Calculated properties

bare InP(110), etch step *In + *PH2 + HF(g) → *In-F + PH3(g) (HF turning PH2 into PH3; once the site has reacted with 2 HF), 1.47 nm² cell by HSE06-D3(BJ)//r²SCAN+rVV10 (remark: its k-points omit Γ, so the gap may be too wide; the saddle covers only a later part of the step) → calculated gap of the thin slab with its surface states (at the transition state) 2.34 eV
perovskite cell of 8 SrTiO<sub>3</sub> units with 2 of its strontium atoms replaced by lead, one quasirandom cell at its zero-stress lattice parameters, Pm space group, pseudocubic axes ordered a ≤ b ≤ c by DFT (LDA) (remark: not checked against measurements; omits the quantum motion that keeps real SrTiO3 non-polar; includes local shifts around the defects) → mean polar displacement of Ti along a 0.000 Å, mean polar displacement of Ti along b 0.054 Å, mean polar displacement of Ti along c 0.076 Å
β-Ga2O3 (C2/m), Sr on Ga's site, charge 0, spin 1/2, on the Ga site with 6 O at a mean 2.00 Å, about C1 symmetry by DD-PBE0 on HSE06 geometries (remark: a lower, rearranged state exists) → net spin on all the Ga atoms -0.02 electrons, net spin on all the O atoms 1.00 electrons, net spin on all the Sr atoms 0.01 electrons
hexagonal La<sub>2</sub>O<sub>3</sub> (P-3m1), antimony substitutional on lanthanum (Sb<sub>La</sub>), M<sub>tot</sub> = 0 μ_B at q = +2, M<sub>tot</sub> = 1 μ_B at q = +1, metastable state at q = +2 by hybrid DFT (HSE06) (remark: one charge is never the lowest (negative U); the host also self-traps holes; such barriers missed their lab check, and real ones can be far lower) → classical capture barrier from the configuration-coordinate curves (hole capture at charge +1) 0.10 eV, Marcus capture barrier (hole capture at charge +1) 0.01 eV
a-HfO<sub>2</sub> (6.7 F/nm²), C atom (bonded to 2 H, C and S) of intact adsorbed EtSH, surface concentration Γ = 0.84 nm⁻² by PBEsol ΔSCF on r²SCAN+rVV10 geometries (remark: its lab check passed, but had no case like this; one small patch, and a learned potential made the glass; the surface is metastable, as it has a lower form) → core-level C 1s binding energy (from the vacuum level of the adsorbate-free surface, calibrated to one measured line) 291.46 eV
the aqueous equilibrium [Ce(C4H5O6)(H2O)6]²⁺ ⇌ [Ce(C4H4O6)(H2O)6]⁺ + H⁺, ligand, in any protonation state: L-tartrate by PBE0-D3(BJ)/SMD//B3LYP-D4 with 12 explicit outer waters (remark: the same calculation in ωB97M-V/SMD missed its lab check; the method's mean absolute error on like measurements is 2.2 log units) → pKa at 25 °C 4.5
Zn<sub>2</sub>SnO<sub>4</sub> (P<sub>4122</sub>) with 3.12% of the Zn atoms replaced by Mo (7.7×10²⁰ cm⁻³), ordered array of neutral impurities, 6 nearest-neighbor O, pure host's r2SCAN lattice, spin-orbit coupling neglected by TASK on r²SCAN geometries (remark: not checked against measurements) → share of the conduction band edge on Mo 0.7 %, spin splitting of the conduction band edge (minority minus majority) 0.025 eV
Cl atom transfer from adsorbed SiClCH3 to the Si-terminated Mo5Si3(110) surface, leaving SiCH3* by harmonic transition-state theory on r²SCAN+rVV10//rev-vdW-DF2 (remark: the same calculation in rev-vdW-DF2 missed its lab check on barriers) → log10 of the forward rate constant in s⁻¹ (200 °C) 4.4, log10 of the forward rate constant in s⁻¹ (300 °C) 5.9, log10 of the forward rate constant in s⁻¹ (400 °C) 6.9, log10 of the backward rate constant in s⁻¹ (300 °C, per site at unit coverages) 2.0
amorphous In-Ga-Zn-O (In:Ga:Zn = 1:2:1), Zn atom (bonded to 4 O; 3.25 Å from the defect) at an O vacancy (charge +2; the missing O was bonded to 1 In and 2 Ga; nearest metals Ga at 2.0 Å, In at 2.4 Å, Ga at 3.0 Å, Ga at 3.1 Å and Ga at 3.2 Å) by DFT (r2SCAN) (remark: not checked against measurements; a learned potential made the glass; without the cell's charged background, about 0.2 eV higher per unit of positive charge; with the core hole its sign may differ) → initial-state Zn 1s binding-energy shift (relative to its element's mean in the defect-free film) 0.27 eV, initial-state Zn 1s binding-energy shift (relative to the same atom without the defect) -0.07 eV
HfS2 (P-3m1), 1T polytype, in tension along [10-10], other stresses relaxed by r²SCAN+rVV10 (remark: not checked against measurements; in r2SCAN+rVV10 an instability sets in before the peak) → engineering tensile strain at the peak stress 22.5 %
hydroxylated α-Al2O3(0001), with 15.3 bridging OH per nm², band of the bend of OH bonded to two Al and Zn (the 3rd highest in wavenumber of 3 such; 2 modes per cell) at the reacting site after the step O-SiMe3* + ZnEt2 → O-ZnEt* + SiMe3Et (earlier: SiMe3(NMe2) binds at O-H and loses NMe2 as HNMe2), 1.4 nm² cell by r²SCAN+rVV10 (remark: the product may have lower forms) → share of the named motion in the band 79 %
4H-SiC, rhodium at an interstitial site (Rh<sub>i</sub>), 4H polytype, charge +1, spin 1, about C3v symmetry, nucleus: Si with 4 C at 1.85 to 1.88 Å, 4.0 Å from the atom with the most spin, mean of 3 alike by PBEsol on HSE06 geometries (remark: the ground state is unsure; the isotropic part lacks core polarization) → isotropic ²⁹Si hyperfine coupling a -26.3 MHz, axial ²⁹Si hyperfine coupling b (A∥ = a + 2b) -3.39 MHz
HF-modified (5.2 nm⁻²) reconstructed a-Si<sub>3</sub>N<sub>4</sub> surface with NH<sub>2</sub> and NH, recoil ejection of NH3 from the surface, kick to the intact NH<sub>3</sub> along the outward normal, no covalent anchoring, N sitting 2.21 Å lower than the highest atom, cell area 1.16 nm², 0 K by DFT (r2SCAN) (remark: not checked against measurements; a learned potential made the glass) → frozen-atom removal energy (to take neutral NH3 far away with every atom frozen) 0.49 eV
gaseous GeFI3, name: fluorotriiodogermane by binary-encounter-Bethe (BEB) theory on G0W0 levels//ωB97X-D3(BJ) (remark: not checked against measurements) → total electron-impact ionization cross section at 12 eV 1.68 Å², total electron-impact ionization cross section at 15 eV 5.19 Å², total electron-impact ionization cross section at 20 eV 10.1 Å², total electron-impact ionization cross section at 30 eV 15.9 Å², total electron-impact ionization cross section at 50 eV 19.4 Å², total electron-impact ionization cross section at 70 eV 19.4 Å²
amorphous oxide of In and Ga in the atomic ratio 1:2, O atom (bonded to 2 In and 1 Ga; 3.97 Å from the defect) at an O vacancy (charge +2; the missing O was bonded to 2 In and 1 Ga; nearest metals In at 2.1 Å, Ga at 2.2 Å, In at 2.5 Å, In at 2.9 Å and In at 3.1 Å) by DFT (r2SCAN) (remark: such values missed their lab check; a learned potential made the glass; includes a lasting rearrangement of the glass) → quadrupole coupling C_Q of ¹⁷O 3.66 MHz, field-gradient asymmetry η 0.28
amorphous In-Ga-Zn-O (In:Ga:Zn = 3:2:1), Zn atom (neighbours O at 1.97, 2.01, 2.06, 2.10 and 2.16 Å; nearest metal Ga at 3.01 Å), melt-quench model no. 6, without defects by r²SCAN ΔSCF (remark: not checked against measurements; a learned potential made the glass) → core-level Zn 2p binding-energy shift (relative to its element's mean in the defect-free film) -0.11 eV
amorphous oxide of In and Ga in the atomic ratio 2:1, O atom (bonded to 3 In and 1 Ga at 1.93 to 2.26 Å), melt-quench model no. 3, without defects by r²SCAN with semicore states (remark: such values missed their lab check; a learned potential made the glass) → quadrupole coupling C_Q of ¹⁷O 2.87 MHz
amorphous Ga-Zn oxide (Ga:Zn = 2:1), Ga atom (bonded to 4 O; 3.47 Å from the defect) at interstitial H (charge -1; as a hydroxyl; nearest metals Ga at 2.4 Å, Ga at 2.5 Å, Ga at 2.6 Å, Ga at 2.8 Å and Zn at 3.0 Å) by DFT (r2SCAN) (remark: such values missed their lab check; a learned potential made the glass; metals trap two of the electrons; includes a lasting rearrangement of the glass) → quadrupole coupling C_Q of ⁷¹Ga 14.1 MHz, field-gradient asymmetry η 0.16
amorphous In-Ga-Zn oxide (In:Ga:Zn = 5:1:6), Zn atom (bonded to 4 O; 3.89 Å from the defect) at an O vacancy (charge +2; the missing O was bonded to 4 Zn; nearest metals Zn at 2.5 Å, Zn at 2.6 Å, Zn at 2.6 Å, Zn at 2.9 Å and Zn at 3.0 Å) by DFT (r2SCAN) (remark: such values missed their lab check; a learned potential made the glass) → quadrupole coupling C_Q of ⁶⁷Zn 24.6 MHz, field-gradient asymmetry η 0.83
monoclinic ZrO2 (P21/c), F on O's site next to N on O's site, charge -1, spin 1/2, on the O site with 4 Zr at a mean 2.21 Å and the O site with 3 Zr at a mean 2.09 Å, about C1 symmetry, nucleus: Zr with 7 O at 2.06 to 2.30 Å, 5.7 Å from the atom with the most spin by r²SCAN on HSE06 geometries (remark: hardly checked against measurements for such a metal; the orbital term is left out, and may be large; the isotropic part lacks core polarization; in a test radical the isotropic part was over 25% off the all-electron value) → axial ⁹¹Zr hyperfine coupling b (A∥ = a + 2b) 0.55 MHz
freestanding (111)-oriented Hf<sub>0.5</sub>Zr<sub>0.5</sub>O<sub>2</sub> thin film 6 cation layers thick, cut from the ferroelectric orthorhombic Pca2_1 phase, polar axis c, Hf and Zr in alternate planes, with 1 × (OH⁻ added on the positive face and H⁺ added on the negative face), doped with 1 Si for Hf per 45 Å² cell, dopants in the outermost cation layer at the polarization's negative face by r²SCAN on r²SCAN+rVV10 geometries (remark: the same calculation in r2SCAN+rVV10 missed its lab check; includes a lasting rearrangement of the host) → segregation energy from the film's middle (negative if favorable) -1.439 eV per Si
amorphous oxide of Ga and Zn in the atomic ratio 1:1, O atom (bonded to 1 Ga and 2 Zn; 2.68 Å from the defect) at interstitial H (charge -1; as H on metal; nearest metals Zn at 1.7 Å, Zn at 1.8 Å, Ga at 3.0 Å, Ga at 3.1 Å and Ga at 3.1 Å) by DFT (r2SCAN) (remark: such values missed their lab check; a learned potential made the glass; usually not the lowest form at this charge) → quadrupole coupling C_Q of ¹⁷O 5.40 MHz, field-gradient asymmetry η 0.47
zero-bias MIM junction of FE Hf<sub>0.5</sub>Zr<sub>0.5</sub>O<sub>2</sub>(001) (Pca2_1) with W(110) on both sides, 8 cation planes thick, ordered alloy, bcc W strained to fit the film, abrupt single-domain model, polarization counted from cubic fluorite, with Hf in place of all the outermost cations at its top interface, polarized toward the top interface by PBEsol with a finer k-mesh on r²SCAN+rVV10 geometries (remark: the same calculation in HSE06 missed its lab check) → electron barrier (interface that the polarization points away from) 1.30 eV, electron barrier (interface that the polarization points toward) 1.71 eV, hole barrier (interface that the polarization points away from) 2.75 eV, hole barrier (interface that the polarization points toward) 2.34 eV
gaseous Co(allyl)(CO), name: (allyl)(carbonyl)cobalt by binary-encounter-Bethe (BEB) theory on G0W0 levels//ωB97X-D3(BJ) (remark: not checked against measurements) → total electron-impact ionization cross section at 8 eV 0.111 Å², total electron-impact ionization cross section at 10 eV 0.653 Å², total electron-impact ionization cross section at 12 eV 1.38 Å², total electron-impact ionization cross section at 15 eV 2.77 Å², total electron-impact ionization cross section at 20 eV 5.67 Å², total electron-impact ionization cross section at 30 eV 10.2 Å²
Ir(hfac)(CO)2 adsorbed on Ir(111) precovered with 11.2 Al per nm², 1.61 nm² cell, hfac: hexafluoroacetylacetonate by rev-vdW-DF2 (remark: this method missed its lab check on clean surfaces; the surface itself rearranges; it may split as it lands; the search may have missed a lower arrangement of the layer; it binds differently on the clean surface) → change in adsorption energy from the clean surface (positive if weaker) -2.89 eV
amorphous oxide of In and Zn in the atomic ratio 2:1, Zn atom (bonded to 4 O; to 5 O without the defect; 3.14 Å from the defect) at an O vacancy holding two H (charge 0; as two H on metals; the missing O was bonded to 2 In and 2 Zn; nearest metals Zn at 2.1 Å, In at 2.3 Å, In at 2.5 Å, In at 3.0 Å and Zn at 3.3 Å) by LAK on r²SCAN geometries (remark: such values missed their lab check; a learned potential made the glass; includes a lasting rearrangement of the glass) → quadrupole coupling C_Q of ⁶⁷Zn 21.5 MHz
gaseous Co(acac)(CO), name: (acetylacetonato)(carbonyl)cobalt by B2GP-PLYP-D3(BJ)//ωB97X-D3(BJ) (remark: the singlet is spin-contaminated, so the true gap is probably about twice this) → electronic energy of the singlet relative to the triplet 0.56 eV
gaseous InF3(OMe2), name: (dimethyl ether)trifluoroindium by binary-encounter-Bethe (BEB) theory on Hartree-Fock orbitals with an ωB97M-V threshold (remark: this method missed its lab check) → peak total electron-impact ionization cross section 12.5 Å²
InGaZnO<sub>4</sub> (R3m) with [Nb_In] = 7.7×10²⁰ cm⁻³ (6.25% of all In sites), Ga and Zn on distinct layers, neutral supercell dopants, host r2SCAN lattice constants, 3m site symmetry, SOC neglected by LAK on r²SCAN geometries (remark: the same calculation in HSE06 missed its lab check; another form is close in energy, and other methods may prefer it) → rise of the absorption edge (undoped host with as many electrons in rigid bands) 0.979 eV, optical effective mass (undoped host with as many electrons in rigid bands) 0.394 m_e, unscreened plasma energy (undoped host with as many electrons in rigid bands) 1.64 eV
Mn_i in a-SiN:H ([H] = 20 at.%), charge state q = 0, lowest-energy site per supercell, averaged over supercells by DFT (r2SCAN) (remark: not checked against measurements; the glass is a bond-switching model; the guest binds to a flaw of the glass in some cells) → solution energy (against bulk Mn) 0.42 eV, solution energy (against a free Mn atom) -2.80 eV
bare Rh(111), ordered monolayer of the sulfonic acid C18H38O3S (R-SO3H → RSO3* + ½ H2, R = octadecyl), 4.02 molecules per nm², 1 per cell by rev-vdW-DF2 (remark: not checked against measurements) → reaction energy per molecule (from the uncoated surface and the gas, negative if favourable) -2.60 eV, reaction energy per area (from the uncoated surface and the gas, negative if favourable) -10.4 eV/nm², work function of the uncoated surface 5.47 eV
a single Nb adatom on bare Si(100), with buckled dimers (p(2×2)) by r²SCAN+rVV10 → distance to the nearest Si atom (at the easiest hop's saddle) 2.47 Å, height above the clean surface's outermost atom (at the easiest hop's saddle) 1.20 Å, Bader charge (at the easiest hop's saddle) 0.66 e, magnitude of its Hirshfeld spin moment (at the easiest hop's saddle) 2.55 μB